DFT results

When La₁₀PbS₁₆ (space group P4̄, tetragonal) (carriers: electrons) is calculated with HSE06, the effective mass m* of electrons along the axis of smallest mass from the HSE06 hybrid functional is 0.80 m₀, the HSE06 electron effective mass along the heaviest direction is 0.97 m₀, the assured DOS mass m_d* for electrons from HSE06 is 0.76 m₀, the HSE06 Fermi surface complexity factor for electrons is 0.9, the assured N_v*K* for electrons (HSE06) is 0.9 and the smallest HSE06-calculated vertical energy difference between the electron band and the next band near the CB edge is 0.21 eV. When CuLuSeTe₃Zn₂ (space group R3m, rhombohedral) (carriers: electrons) is calculated with HSE06, the effective mass m* of electrons along the axis of smallest mass from the HSE06 hybrid functional is 0.36 m₀, the HSE06 electron effective mass along the heaviest direction is 4.54 m₀, the assured DOS mass m_d* for electrons from HSE06 is 1.99 m₀, the HSE06 Fermi surface complexity factor for electrons is 7.4, the assured N_v*K* for electrons (HSE06) is 7.4 and the smallest HSE06-calculated vertical energy difference between the electron band and the next band near the CB edge is 1.35 eV. When Sb2SeS2 (space group Pnma) (carriers: electrons) is calculated with HSE06, the effective mass m* of electrons along the axis of smallest mass from the HSE06 hybrid functional is 0.20 m₀, the HSE06 electron effective mass along the heaviest direction is 1.55 m₀, the assured DOS mass m_d* for electrons from HSE06 is 0.94 m₀, the HSE06 Fermi surface complexity factor for electrons is 3, the assured N_v*K* for electrons (HSE06) is 3 and the smallest HSE06-calculated vertical energy difference between the electron band and the next band near the CB edge is 0.00 eV. We ran HSE06 on Ag3Ge5P6 (space group I-43m) (carriers: electrons) and found that its effective mass m* of electrons along the axis of smallest mass from the HSE06 hybrid functional is 0.22 m₀, its HSE06 electron effective mass along the heaviest direction is 0.22 m₀, its assured DOS mass m_d* for electrons from HSE06 is 0.70 m₀, its HSE06 Fermi surface complexity factor for electrons is 5.6, its assured N_v*K* for electrons (HSE06) is 5.6 and its smallest HSE06-calculated vertical energy difference between the electron band and the next band near the CB edge is 0.36 eV. We ran HSE06 on ZnInNS (space group R3m) (carriers: electrons) and found that its effective mass m* of electrons along the axis of smallest mass from the HSE06 hybrid functional is 0.15 m₀, its HSE06 electron effective mass along the heaviest direction is 0.17 m₀, its assured DOS mass m_d* for electrons from HSE06 is 0.15 m₀, its HSE06 Fermi surface complexity factor for electrons is 0.9, its assured N_v*K* for electrons (HSE06) is 0.9 and its smallest HSE06-calculated vertical energy difference between the electron band and the next band near the CB edge is 1.39 eV. We ran HSE06 on Sr3PbS4 (space group I4/mmm) (carriers: both) and found that its effective mass m* of electrons along the axis of smallest mass from the HSE06 hybrid functional is 0.14 m₀, its HSE06 electron effective mass along the heaviest direction is 17.84 m₀, its HSE06 electron DOS mass is 0.74 m₀, its assured DOS mass m_d* for electrons from HSE06 is 0.74 m₀, its HSE06 Fermi surface complexity factor for electrons is 6.3 and its assured N_v*K* for electrons (HSE06) is 6.3. When RbNaNb2Se4 (space group P63/mmc) (carriers: electrons) is calculated with HSE06, the effective mass m* of electrons along the axis of smallest mass from the HSE06 hybrid functional is 0.53 m₀, the HSE06 electron effective mass along the heaviest direction is 1.41 m₀, the assured DOS mass m_d* for electrons from HSE06 is 4.04 m₀, the HSE06 Fermi surface complexity factor for electrons is 9.5, the assured N_v*K* for electrons (HSE06) is 9.3 and the smallest HSE06-calculated vertical energy difference between the electron band and the next band near the CB edge is 0.00 eV. When NaSbSe₂ (space group P3₁12, trigonal) (carriers: both) is calculated with HSE06, the effective mass m* of electrons along the axis of smallest mass from the HSE06 hybrid functional is 0.28 m₀, the HSE06 electron effective mass along the heaviest direction is 0.43 m₀, the assured DOS mass m_d* for electrons from HSE06 is 0.58 m₀, the HSE06 Fermi surface complexity factor for electrons is 3.2, the assured N_v*K* for electrons (HSE06) is 1.6 and the smallest HSE06-calculated vertical energy difference between the electron band and the next band near the CB edge is 0.03 eV.